| compound | space group | system | theory | remark | result |
|---|---|---|---|---|---|
| α-cristobalite SiO2(101) with 4.9 single silanols per nm² | - | band of the symmetric C-H stretch of CH3 bonded to C (6 modes per cell) at the reacting site after the step O-H* + Hf(NEt2)4 → O-Hf(NEt2)3* + HNEt2, 1.6 nm² cell | r²SCAN+rVV10 | such values missed their lab check in r2SCAN+rVV10; the product may have lower forms | intensity-weighted ⟨ν̃_harm⟩ 3014 cm-1; anharmonic wavenumber estimated from a Morse potential 2886 cm-1; harmonic band position after H → D exchange 2166 cm-1 |
| zinc-blende ZnS | F-43m | Al on Zn's site next to interstitial H, charge 0, C3v symmetry, local vibrational mode: the highest of 5, mainly a stretch of Al-H | r2SCAN meta-GGA | - | harmonic wavenumber 1663 cm-1; harmonic wavenumber for a supercell of 64 lattice sites with single-k-point sampling 1670 cm-1; ω_harm (defect H → D) 1191 cm-1 |
| amorphous InGaZnO4 with 6.9 OH per nm² | - | band of the torsion of CH3 bonded to C (mixed with the skeletal bend at N bonded to two C and Si; one mode per cell) at the reacting site before the step O-H* + O-SiH2(NEt2)* → (O)2SiH2* + HNEt2 (earlier: SiH2(NEt2)2 binds at O-H and loses NEt2 as HNEt2), 1.2 nm² cell | rev-vdW-DF2 | such values missed their lab check in r2SCAN+rVV10; one small patch, and a learned potential made the glass | harmonic wavenumber 324 cm-1 |
| α-GaN | - | Be–F complex (Be_Ga–F_i), charge 0, C1 symmetry, local vibrational mode: the 3rd highest of 5, in a phonon gap | RPBE at r²SCAN's lattice | its lab check passed, but had no case like this | harmonic wavenumber 462 cm-1 |
| hydroxylated m-HfO2(-111) with 2.3 terminal and 2.3 bridging OH groups per nm² | - | band of the bend of OH bonded to two Hf (the highest in wavenumber of 4 such; one mode per cell) at the reacting site after the step O-H* + RuCp2 → O-Ru(C5H5)* + CpH, computational cell 1.3 nm² in area | r²SCAN+rVV10 | such values missed their lab check in r2SCAN+rVV10; the product may have lower forms | harmonic wavenumber 1046 cm-1; harmonic band position after H → D exchange 760 cm-1 |
| bare Mo(110) | - | band of the antisymmetric stretch of H bonded to Mo and Si (mixed with the symmetric stretch of H bonded to Mo and Si; the higher in wavenumber of 2 such; one mode per cell) at the reacting site before the step SiH2Cl* → SiH2* + Cl* (earlier: SiH2Cl2 dissociates at its bond to Cl), 1.1 nm² cell | DFT (PBEsol) | such values missed their lab check in r2SCAN+rVV10 | harmonic wavenumber 1122 cm-1 |
| a-Si3N4 surface (4.3 NH2 nm⁻², 4.3 NH nm⁻²) | - | band of the antisymmetric deformation of CH3 bonded to Si (6 modes per cell) at the reacting site after the step N-H* + SiMe3(NMe2) → N-SiMe3* + HNMe2, computational cell 1.2 nm² in area | r²SCAN+rVV10 | such values missed their lab check in r2SCAN+rVV10; one small patch, and a learned potential made the glass; the product may have lower forms | intensity-weighted ⟨ν̃_harm⟩ 1449 cm-1; harmonic band position after H → D exchange 1045 cm-1 |
| OH/Si(111) at 1 ML coverage (one OH atop each surface Si) | - | band of the rock of CH3 bonded to Si (the highest in wavenumber of 3 such; 3 modes per cell) at the reacting site after the step O-H* + SiMe3(NMe2) → O-SiMe3* + HNMe2, computational cell 1.2 nm² in area | r²SCAN+rVV10 | an idealized termination; the product may have lower forms | intensity-weighted ⟨ν̃_harm⟩ 858 cm-1; harmonic band position after H → D exchange 740 cm-1 |
| clean (0001) surface of ruthenium | - | band of the rock of CH3 bonded to C (mixed with the O-C stretch of CH bonded to two C and O; the 2nd highest in wavenumber of 4 such; one mode per cell) at the reacting site after the step AlMe2(OiPr) → AlMe(OiPr)* + Me*, computational cell 1.0 nm² in area | DFT (PBEsol) | such values missed their lab check in r2SCAN+rVV10; the product may have lower forms | harmonic wavenumber 1079 cm-1 |
| bare Rh(111) | - | band of the symmetric C-H stretch of CH3 bonded to C (the lower in wavenumber of 2 such; one mode per cell) at the reacting site after the step ZnEt2 → ZnEt* + Et*, 1.0 nm² cell | DFT (PBEsol) | such values missed their lab check in r2SCAN+rVV10; the product may have lower forms | harmonic wavenumber 2404 cm-1 |
| cubic GaP | - | N–O complex (N_P–O_P), charge +1, Cs symmetry, local vibrational mode: the 3rd highest of 6, shared by the defect's N and O | r2SCAN meta-GGA | - | harmonic wavenumber 438 cm-1; harmonic wavenumber for a supercell of 64 lattice sites with single-k-point sampling 444 cm-1; localised-mode wavenumber in the harmonic approximation for ¹⁵N rather than ¹⁴N on the defect's N site 430 cm-1; ω_harm (¹⁶O→¹⁸O at defect O) 435 cm-1 |
| wurtzite AlN | P63mc | Hf on Al's site next to interstitial H, charge -1, C1 symmetry, local vibrational mode: the 3rd highest of 3 | RPBE at r²SCAN's lattice | - | harmonic wavenumber 1256 cm-1 |